Calculated properties

When Sn$_2$InCuCo$_2$Ta$_2$Hf [Imm2] is calculated with r²SCAN, the formation energy from the elements is -0.19 eV/atom.